compound; space group; system; method; remark; result
B1 silver monofluoride; -; holes; HSE06+SOC; -; "highest power factor over relaxation time (300 K) 100 ×10¹⁰ W/(m K² s); highest power factor over relaxation time (600 K) 150 ×10¹⁰ W/(m K² s); highest power factor over relaxation time (900 K) 170 ×10¹⁰ W/(m K² s)"
Sc2TiRh5B2; P4/mbm; electrons; r2SCAN+SOC; The undoped crystal's own electrons and holes change the coefficient by 10 μV/K or more up to 10²¹ per cm³ at 300 K, up to 10²¹ at 600 K and up to 10²¹ at 900 K, and the second set's often at heavier doping and lower temperature too. Those values hang on the overlap, and on giving electrons and holes the same relaxation time. r2SCAN can close a real gap; "highest power factor over relaxation time (300 K) 0.81 ×10¹⁰ W/(m K² s); highest power factor over relaxation time (600 K) 2.1 ×10¹⁰ W/(m K² s); highest power factor over relaxation time (900 K) 3.3 ×10¹⁰ W/(m K² s)"
Mg2HgZn2Se5; I-4m2; holes; HSE06+SOC; -; "highest power factor over relaxation time (300 K) 7.4 ×10¹⁰ W/(m K² s); highest power factor over relaxation time (600 K) 19 ×10¹⁰ W/(m K² s); highest power factor over relaxation time (900 K) 30 ×10¹⁰ W/(m K² s)"
W2NiB2; Immm; holes; HSE06+SOC; -; "highest power factor over relaxation time (300 K) 19 ×10¹⁰ W/(m K² s); highest power factor over relaxation time (600 K) 43 ×10¹⁰ W/(m K² s); highest power factor over relaxation time (900 K) 47 ×10¹⁰ W/(m K² s)"
Li4SrN2; I41/amd; electrons; r2SCAN+SOC; -; "highest power factor over relaxation time (with a coefficient of at least 100 microvolt per K, 300 K) 2.3 ×10¹⁰ W/(m K² s); highest power factor over relaxation time (with a coefficient of at least 100 microvolt per K, 600 K) 6.4 ×10¹⁰ W/(m K² s); highest power factor over relaxation time (with a coefficient of at least 100 microvolt per K, 900 K) 20 ×10¹⁰ W/(m K² s)"
Cu2HgO4; I41/a; electrons; HSE06+SOC; -; "highest power factor over relaxation time (300 K) 8.0 ×10¹⁰ W/(m K² s); highest power factor over relaxation time (600 K) 18 ×10¹⁰ W/(m K² s); highest power factor over relaxation time (900 K) 27 ×10¹⁰ W/(m K² s)"
Sr3Si2As4; C2/c; holes; r2SCAN+SOC; The undoped crystal's own electrons and holes change the coefficient by 10 μV/K or more up to 10¹⁸ per cm³ at 900 K, and the second set's often at heavier doping and lower temperature too. Those values hang on the gap, and on giving electrons and holes the same relaxation time. r2SCAN usually makes a gap too narrow. HSE06 gives these bands a gap of 1.47 eV; "highest power factor over relaxation time (300 K) 12 ×10¹⁰ W/(m K² s); highest power factor over relaxation time (600 K) 21 ×10¹⁰ W/(m K² s); highest power factor over relaxation time (900 K) 25 ×10¹⁰ W/(m K² s)"
As2Se2S; C2/m; electrons; r2SCAN+SOC; The undoped crystal's own electrons and holes change the coefficient by 10 μV/K or more up to 10¹⁸ per cm³ at 900 K, and the second set's often at heavier doping and lower temperature too. Those values hang on the gap, and on giving electrons and holes the same relaxation time. r2SCAN usually makes a gap too narrow. HSE06 gives these bands a gap of 1.08 eV; "highest power factor over relaxation time (300 K) 8.5 ×10¹⁰ W/(m K² s); highest power factor over relaxation time (600 K) 23 ×10¹⁰ W/(m K² s); highest power factor over relaxation time (900 K) 42 ×10¹⁰ W/(m K² s)"